crystal, case, theory, remark, result
"In-Ga-Zn oxide (amorphous, 1:2:1 metal atomic ratio)", "O atom (of a hydroxyl; neighbours Ga at 1.96 Å (which has 5 O), Ga at 2.22 Å (5 O), In at 2.29 Å (4 O); H at 0.972 Å; 0.97 Å from the defect) at interstitial H (charge -1; as a hydroxyl; nearest metals Ga at 2.5 Å, Ga at 2.5 Å, Ga at 2.8 Å, In at 2.8 Å and In at 3.0 Å)", r2SCAN ΔSCF, "a learned potential made the glass; it may ionize in a larger cell; metals trap two of the electrons, and in HSE06 such forms are almost never as stable as charge +1; includes a lasting rearrangement of the glass; without the cell's charged background, about 0.2 eV higher per unit of positive charge", ΔBE(O 1s) relative to the O mean in the defect-free film 1.63 eV
clean GaAs(110) surface, "O atom (bonded to C and Al, and to Ga of the surface) of intact adsorbed AlMe2(OiPr), areal coverage of 0.74 per square nanometer", r2SCAN ΔSCF on r2SCAN+rVV10 geometries, not checked against measurements, O 1s core-level shift with respect to O bound to C and Al in gaseous dimethylaluminum isopropoxide -0.19 eV; initial-state part of the O 1s shift (relative to O bonded to C and Al in gaseous AlMe2(OiPr)) 1.88 eV; final-state (screening) part of the O 1s shift (relative to O bonded to C and Al in gaseous AlMe2(OiPr)) -2.07 eV
SiO2 on Si(111), O atom (bonded to 2 Si at 1.59 to 1.78 Å with an angle of 120°; 2.3 Å from the defect's centre; 5.8 Å into the amorphous SiO2 from the other interface) at interstitial H (charge -1; 6.0 Å into the amorphous SiO2 from the interface) in a stack, HSE06 ΔSCF, atoms' shifts narrowly missed their lab check; one small model of the interface, O 1s chemical shift from the average binding energy in the bulk-like region of the amorphous SiO2 in the absence of the defect -2.55 eV
Si0.75Ge0.25(001) channel strained to Si with HfO2/SiO2 as gate dielectric, O atom (bonded to 2 Si at 1.65 to 1.66 Å with an angle of 144°; 3.3 Å from the defect's centre; 2.8 Å into the amorphous SiO2 from the SiO2/HfO2 interface nearest the channel's lower face) at a Si dangling bond (backed by two Ge and one Si) with added S (charge -1; 0.2 Å into the Si0.75Ge0.25 from the Si0.75Ge0.25/SiO2 interface at the channel's lower face) in a stack, HSE06 ΔSCF, atoms' shifts narrowly missed their lab check; one small model of the interface; the alloy is an ordered stand-in, O 1s core-level shift (CLS) referenced to the mean binding energy within the a-SiO2 on the channel's upper side in the absence of the defect -0.04 eV
amorphous In-Zn oxide (In:Zn = 2:1), "O atom (neighbours Zn at 2.10 Å (which has 4 O), In at 2.11 Å (4 O), In at 2.11 Å (6 O), In at 2.32 Å (6 O); 2.59 Å from the defect) at interstitial H (charge -1; as H on metal; nearest metals Zn at 1.9 Å, In at 2.0 Å, Zn at 2.1 Å, Zn at 2.8 Å and In at 3.3 Å)", HSE06 ΔSCF on r2SCAN geometries, "not checked against measurements; a learned potential made the glass; usually not the lowest form at this charge; without the cell's charged background, about 0.2 eV higher per unit of positive charge", ΔBE(O 1s) relative to the O mean in the defect-free film -0.40 eV
"In-Ga-Zn oxide (amorphous, 1:1:2 metal atomic ratio)", "O atom (of a hydroxyl; neighbours Zn at 2.00 Å (which has 4 O), Zn at 2.05 Å (3 O), Zn at 2.05 Å (6 O); H at 0.980 Å; 0.98 Å from the defect) at interstitial H (charge -1; as a hydroxyl; nearest metals Zn at 2.5 Å, Zn at 2.5 Å, Zn at 2.7 Å, Ga at 2.8 Å and In at 3.1 Å)", LAK ΔSCF on r2SCAN geometries, "a learned potential made the glass; it may ionize in a larger cell; metals trap two of the electrons, and in HSE06 such forms are almost never as stable as charge +1; includes a lasting rearrangement of the glass; without the cell's charged background, about 0.2 eV higher per unit of positive charge", ΔBE(O 1s) relative to the O mean in the defect-free film 0.80 eV
"In-Ga-Zn oxide (amorphous, 1:4:1 metal atomic ratio)", "O atom (neighbours Ga at 1.90 Å (which has 4 O), Ga at 1.99 Å (5 O), In at 2.14 Å (6 O), In at 2.60 Å (5 O); 2.51 Å from the defect) at an O vacancy (charge 0; the missing O was bonded to 1 In and 2 Ga; nearest metals Ga at 1.3 Å, In at 1.9 Å, Ga at 2.0 Å, Zn at 3.3 Å and Ga at 3.4 Å)", LAK ΔSCF on r2SCAN geometries, not checked against measurements; a learned potential made the glass, ΔBE(O 1s) relative to the O mean in the defect-free film -0.06 eV
monoclinic hafnia, "Ta replacing Hf neighboring In replacing Hf (TaHf–InHf), charge 0, atom: O with 1 Ta at 1.93 Å, 1 Hf at 2.08 Å and 1 In at 2.29 Å, 1.9 Å from the defect", r2SCAN ΔSCF, such values missed their lab check, "O 1s BE shift referenced to the same crystallographic site in the pristine host 0.05 eV; ΔEB(O 1s) relative to the perfect-crystal O site average -0.20 eV; O 1s BE shift due to initial-state effects, relative to the same lattice site in the pristine bulk 0.25 eV; ΔEB(O 1s) due to final-state effects (vs. the same site in the pristine host) -0.20 eV"
α-cristobalite SiO2(101) with 4.9 single silanols per nm², "O atom (in a molecule with no bond to the surface; bonded to B and C; accepting an H bond from O; one of 3 alike) of intact adsorbed B(OMe)3, coverage 0.61 per nm²", r2SCAN ΔSCF on r2SCAN+rVV10 geometries, not checked against measurements, core-level O 1s binding-energy shift (relative to O bonded to B and C in gaseous B(OMe)3) 0.71 eV; initial-state part of the O 1s shift (relative to O bonded to B and C in gaseous B(OMe)3) 1.52 eV; final-state (screening) part of the O 1s shift (relative to O bonded to B and C in gaseous B(OMe)3) -0.81 eV
"Si(100)-(2×1), with one F on each dimer atom", "O atom (in C5H2F6O2; bonded to C, and to Si of the surface; accepting an H bond from O) of reacted hexafluoroacetylacetone (enol) (inserted into a surface Si-Si bond), coverage 0.85 per nm²", PBEsol ΔSCF on r2SCAN+rVV10 geometries, not checked against measurements; other products may be lower, O 1s chemical shift relative to O bonded to C in gas-phase Hhfac -0.46 eV
Al2O3/Si(001) interface, O atom (bonded to 2 Si at 1.74 to 1.75 Å and 1 Al at 2.05 Å; 3.2 Å from the defect's centre; 0.1 Å into the amorphous Al2O3 from the interface) at an O vacancy (charge +2; 2.8 Å into the amorphous Al2O3 from the interface) in a stack, r2SCAN ΔSCF on HSE06 geometries, atoms' shifts narrowly missed their lab check; one small model of the interface; includes a wider rearrangement of the stack; not converged with the cell's size, XPS binding-energy shift of O 1s from the same atom's defect-free value 1.47 eV
a-GaZnO (Ga:Zn = 2:1), "O atom (neighbours Ga at 1.84 Å (which has 5 O), Ga at 1.86 Å (4 O), Ga at 1.96 Å (3 O); 2.85 Å from the defect) at an O vacancy (charge 0; the missing O was bonded to 3 Ga; nearest metals Ga at 1.5 Å, Ga at 1.9 Å, Ga at 2.2 Å, Ga at 3.1 Å and Zn at 3.4 Å)", LAK ΔSCF on r2SCAN geometries, not checked against measurements; a learned potential made the glass; includes a lasting rearrangement of the glass, ΔBE(O 1s) relative to the O mean in the defect-free film 0.06 eV
"In-Ga-Zn oxide (amorphous, 2:3:1 metal atomic ratio)", "O atom (of a hydroxyl; neighbours In at 2.09 Å (which has 6 O), Ga at 2.15 Å (5 O), In at 2.29 Å (6 O); H at 0.978 Å; 0.98 Å from the defect) at interstitial H (charge +1; as a hydroxyl; nearest metals Ga at 2.5 Å, In at 2.6 Å, Ga at 2.7 Å, In at 2.9 Å and Ga at 2.9 Å)", HSE06 ΔSCF on r2SCAN geometries, "a learned potential made the glass; without the cell's charged background, about 0.2 eV higher per unit of positive charge", ΔBE(O 1s) relative to the O mean in the defect-free film 1.50 eV
monoclinic HfO2(001) on amorphous SiO2, O atom (bonded to 2 Si at 1.63 to 1.66 Å with an angle of 118°; 5.2 Å from the defect's centre; 1.2 Å into the amorphous SiO2 from the interface) at an O vacancy (charge 0; 2.5 Å into the monoclinic HfO2 from the interface) in a stack, r2SCAN ΔSCF on HSE06 geometries, atoms' shifts narrowly missed their lab check; one small model of the interface, XPS binding-energy shift of O 1s from the same atom's defect-free value -0.05 eV
o-phase Hf0.5Zr0.5O2(100) on an amorphous SiO2 layer, O atom (bonded to 2 Zr at 2.06 to 2.22 Å and 2 Hf at 2.11 to 2.38 Å; 2.7 Å from the defect's centre; 2.9 Å into the orthorhombic Hf0.5Zr0.5O2 from the interface) at an O vacancy (charge +2; 4.5 Å into the orthorhombic Hf0.5Zr0.5O2 from the interface) in a stack, HSE06 ΔSCF, atoms' shifts narrowly missed their lab check; one small model of the interface; the alloy is an ordered stand-in, O 1s core-level binding-energy shift relative to the mean line inside the defect-free orthorhombic Hf0.5Zr0.5O2 0.71 eV
o-phase Hf0.5Zr0.5O2 with W(001) top and bottom electrodes, O atom (bonded to 2 Zr at 2.13 to 2.31 Å and 2 Hf at 2.17 to 2.30 Å; 3.5 Å from the defect's centre; 4.1 Å into the orthorhombic Hf0.5Zr0.5O2 from the electrode's outer plane that the polarization points away from) at interstitial H (1.5 Å into the orthorhombic Hf0.5Zr0.5O2 from the electrode's outer plane that the polarization points away from) in a stack, r2SCAN ΔSCF, atoms' shifts narrowly missed their lab check; one small model of the interface; the shift's zero is unsure by a few tenths of an eV, O 1s core-level binding-energy shift relative to the mean line 3 to 5.5 Å from the metal in the defect-free orthorhombic Hf0.5Zr0.5O2 -0.09 eV